We ran HSE06@PBE on HfSn3O8 in Pmm2 and found that its calculated direct band gap is 2.970 eV.